DFT results

At the r2SCAN with a full core hole level, an O atom (neighbours In at 2.05 Å (which has 5 O), In at 2.08 Å (5 O), In at 2.15 Å (6 O)) in amorphous multicomponent oxide with In, Ga and Zn cations in a mole ratio of 2:1:2 (defect-free, quenched sample 3, 1 eV broadening, energy scale calibrated to ZnO's measured peak) (remark: not checked against measurements; a learned potential made the glass) shows a peak cross-section of the O K-edge absorption (1st of 3 peaks) of 0.80 Mb, a peak cross-section of the O K-edge absorption (2nd of 3 peaks) of 0.83 Mb and a peak cross-section of the O K-edge absorption (3rd of 3 peaks) of 0.51 Mb.
At the rev-vdW-DF2 level, 1H-NbS₂ monolayer, free-standing, with one top-side S point vacancy and one Sc atom (where it lands from above) (remark: the same calculation in r2SCAN+rVV10 missed its lab check) shows a height above the sheet's mid-plane of 2.63 Å.
At the a collision-limit estimate on ωB97M-V//PBE0-D3(BJ) level, the gas-phase reaction SiH3(NSi2H6) → SiH2(NSi2H6) + H (NSi2H6: disilylamido) (remark: not checked against measurements) shows a log10 of an upper bound on the high-pressure rate constant in s⁻¹ (200 °C) of -24.9, a log10 of an upper bound on the high-pressure rate constant in s⁻¹ (300 °C) of -17.5 and a log10 of an upper bound on the high-pressure rate constant in s⁻¹ (400 °C) of -12.3.
At the PBE0-D3(BJ)//ωB97X-D3(BJ) level, the gas-phase dissociative ionization e⁻ + Si(NEt2)(OMe)2 → Si(NEt2)(OMe)⁺ + OCH3 + 2 e⁻ (remark: not checked against measurements) shows a thermochemical threshold energy at 0 K of 10.37 eV.
At the transition-state theory on rev-vdW-DF2//r2SCAN+rVV10 level, MoO2Cl2 adsorbed on a full inhibitor layer of benzotriazole (bound by benzotriazole → C6H4N3* + ½ H2; 5.0 per nm²) on TiN(100) (clean surface) (1.78 nm² cell, gas at 10 Pa) (remark: not checked against measurements; its electronic state is in doubt; with estimated vibrations) shows a log10 of the equilibrium fractional coverage by the intact molecule, ignoring reactions (400 °C) of -10.3.
According to HSE06 on r2SCAN geometries, a hydroxyl's O at interstitial H (charge +1) in amorphous ternary oxide containing indium and zinc in a mole ratio of 5 to 1 (remark: such values missed their lab check; a learned potential made the glass) has a size of the quadrupole coupling C_Q of ¹⁷O (mean over 8 sites) of 4.87 MHz, a size of the quadrupole coupling C_Q of ¹⁷O (lowest of 8 sites) of 4.15 MHz, a size of the quadrupole coupling C_Q of ¹⁷O (highest of 8 sites) of 6.60 MHz and a scatter (1σ) of the size of the quadrupole coupling C_Q of ¹⁷O (over 8 sites) of 0.85 MHz.
At the LC-ωPBE-D3(BJ)/SMD//B3LYP-D4 level, the aqueous cleavage of the Si-N bond of Si(NH2)2F-NHSiH3 (a cluster model of silicon nitride) by OH⁻ (4 further explicit waters, etchant at 1 mol/L, associative path) (remark: this method missed its lab check) shows a Gibbs energy of the reactant complex relative to the separated reactants (25 °C) of 26.4 kJ/mol, a Gibbs energy of the first transition state relative to the separated reactants (Si-O forms, 25 °C) of 57.4 kJ/mol, a Gibbs energy of the first intermediate relative to the separated reactants (adduct, 25 °C) of -12.2 kJ/mol, a Gibbs energy of the second transition state relative to the separated reactants (H transfer, 25 °C) of 23.0 kJ/mol, a Gibbs energy of the second intermediate relative to the separated reactants (adduct, 25 °C) of 23.1 kJ/mol and a Gibbs energy of the product complex relative to the separated reactants (25 °C) of -27.6 kJ/mol.
According to RPBE//PBE0-D3(BJ), the gas-phase reaction SiH4 → SiH3 + H (remark: not checked against measurements) has a reaction enthalpy at 298 K of 354.7 kJ/mol.
At the HSE06 on r2SCAN geometries level, 4H-SiC (P63mc) with a substitutional Sb concentration of 1.3×10²¹/cm³ (2.78% of C lattice sites) (periodic array of neutral dopants, site beside 4 Si (hexagonal), at the undoped r2SCAN lattice, site symmetry 3m, no spin-orbit coupling) (remark: this method missed its lab check; another form is close in energy, and other methods may prefer it) shows a computed change in the band gap (undoped host with as many electrons in jellium) of -0.046 eV, an optical effective mass (undoped host with as many electrons in jellium) of 0.427 m_e and a unscreened plasma energy (undoped host with as many electrons in jellium) of 2.08 eV.
At the r2SCAN+rVV10 level, Mo(C6H6)2 adsorbed on a full inhibitor layer of aniline (bound by aniline → C6H6N* + ½ H2; 2.0 per nm²) on W (110), bare (1.48 nm² cell) shows a shortest distance from the molecule's H to the surface's W of 2.48 Å, a height of the precursor's Mo above the undisturbed layer's top heavy atom of 3.0 Å and a net Bader charge of the adsorbed molecule of -0.01 e.
At the r2SCAN-D4//ωB97X-D3(BJ) level, gaseous PdI (name: palladium monoiodide) (remark: not checked against measurements; includes a large, rough spin-orbit shift; probably a little low, as the bonds to iodine come out too short) shows a vertical electron affinity of 2.20 eV and an anion vertical detachment energy of 2.21 eV.
At the binary-encounter-Bethe (BEB) theory on Hartree-Fock orbitals with an ωB97M-V threshold level, gaseous GaMe(AsH3) (name: (arsine)(methyl)gallium) (remark: not checked against measurements) shows a peak total electron-impact ionization cross section of 12.0 Å² and an electron energy at the peak of the ionization cross section of 62 eV.
According to HSE06-D3(BJ)//r2SCAN+rVV10, the reaction O-H* + Hf(NMe2)4 → O-Hf(NMe2)3* + HNMe2 (Hf(NMe2)4 = tetrakis(dimethylamido)hafnium) at a full inhibitor layer of bis(dimethylamino)dimethylsilane (bound by SiMe2(NMe2)2 + H* → SiC4H12N* + C2H7N; 1.8 per nm²), less one molecule per cell, on amorphous Al2O3 with 7.2 OH per nm² (1.11 nm² cell) (remark: not checked against measurements; one patch of a glass that a learned potential made; other bonds change too; the slab has a lower form) has a reaction energy (from the separated reactants to the adsorbed products) of -3.29 eV and a reaction energy (from the separated reactants to the separated products) of -1.77 eV.
At the PBEsol on r2SCAN+rVV10 geometries level, an unsupported (101) slab of rutile TiO₂ (space group P42/mnm) containing 6 cation layers (at +2% biaxial strain, bare) (remark: not checked against measurements) shows a surface energy (mean of both faces, relative to the equally strained crystal) of 1.08 J/m² and a magnitude of the difference between its faces' vacuum levels of 0.01 eV.
At the HSE06 (partly with r2SCAN force constants) + T-matrix and Boltzmann transport level, oxygen at an interstitial site in β-trisilicon tetranitride (neutral, 1e20 defects/cm³, averaged over directions) (remark: the same calculation in r2SCAN missed its lab check; this method makes the pure crystal's conductivity far too high) shows an added thermal resistivity at 300 K of 2.6 m K/kW.
At the DFT (r2SCAN) level, scandium-site magnesium in L12 scandium trialuminide (remark: not checked against measurements) shows an isotropic principal value of the elastic dipole (positive if it expands the crystal) of 0.7 eV.
At the hybrid DFT (HSE06) level, oxygen-site fluorine in bromellite (beryllia) (in its lowest form at each charge) (remark: not checked against measurements) shows a change in formation energy at a hydrostatic volume change of -1.5% (charge -1, Fermi level at the valence band top) of 192 meV, a change in formation energy at a hydrostatic volume change of +1.5% (charge -1, Fermi level at the valence band top) of -192 meV, a change in formation energy at -2% biaxial strain in the (001) plane (charge -1, Fermi level at the valence band top) of 44 meV, a change in formation energy at +2% biaxial strain in the (001) plane (charge -1, Fermi level at the valence band top) of -272 meV, a change in formation energy at -1% strain under uniaxial stress along [100] in the most favourable orientation (charge -1, Fermi level at the valence band top) of 14 meV and a change in formation energy at +1% strain under uniaxial stress along [100] in the most favourable orientation (charge -1, Fermi level at the valence band top) of -56 meV.
At the a collision-limit estimate on ωB97M(2)//PBE0-D3(BJ) level, the gas-phase reaction Ga(iPrCp)3 → Ga(iPrCp)2 + iPrCp (remark: not checked against measurements; a species has a lower, rearranged form) shows a log10 of an upper bound on the high-pressure rate constant in s⁻¹ (200 °C) of -7.0, a log10 of an upper bound on the high-pressure rate constant in s⁻¹ (300 °C) of -1.8 and a log10 of an upper bound on the high-pressure rate constant in s⁻¹ (400 °C) of 1.8.
According to r2SCAN on PBEsol geometries, CuAl as a non-crystalline solid (melt-quenched) (remark: a learned potential made the glass) has a rough share of the projected density of states at the Fermi level (on Cu) of 73 % and a rough share of the projected density of states at the Fermi level (on Al) of 27 %.
At the transition-state theory on HSE06-D3(BJ)//r2SCAN+rVV10 with a ωB97M-V cluster correction level, the reaction SiHCl3(g) → SiHCl2* + Cl* (dissociative adsorption; SiHCl2 goes to the As atom and Cl to the Si atom) at the two atoms of one dimer (bare Si and bare As) on Si(001)-(2×1) with all other surface sites capped by H (2.36 nm² cell) (remark: r2SCAN+rVV10 missed its lab check on barriers) shows a log10 of the rate constant of crossing the barrier in s⁻¹ (from the adsorbed state, 800 °C) of 7.3 and a log10 of the rate constant of crossing the barrier in s⁻¹ (from the adsorbed state, 1000 °C) of 8.1.
At the r2SCAN-D4//ωB97X-D3(BJ) level, the gas-phase dissociation SeF2 → SeF + F (remark: not checked against measurements) shows a bond dissociation energy at 0 K of 3.57 eV.
According to RPBE on rescaled r2SCAN geometries, interstitial O paired with F sitting off-centre in the Mo vacancy in molybdenum (Mo) (No. 229) (108-site supercell, 2.58 Å apart, sharing no host neighbours, F beside 4 Mo, O beside 5 Mo) (remark: not checked against measurements; may include binding to the vacancy beside F; the interaction reaches far, so further shells and periodic images may matter) has a binding energy (positive if they attract) of 1.294 eV.
At the DFT-LDA level, wurtzite Zn0.67Mg0.33O with Hf on 2.08% of the cation sites and compensating vacancies on 2.08% of the cation sites (stress-free, one quasi-random Zn30Mg16HfO48 cell) (remark: the same calculation in HSE06 missed its lab check) shows a computed band gap (counting any defect levels) of 1.41 eV.
According to scalar-relativistic r2SCAN, a neutral N atom interacting with a neutral Ti atom in vacuum (lowest electronic state found, spin-unrestricted) has a net number of unpaired spins (0.8 Å apart) of 3, a net number of unpaired spins (0.9 Å apart) of 1, a net number of unpaired spins (1 Å apart) of 1, a net number of unpaired spins (1.1 Å apart) of 1, a net number of unpaired spins (1.2 Å apart) of 1 and a net number of unpaired spins (1.3 Å apart) of 1.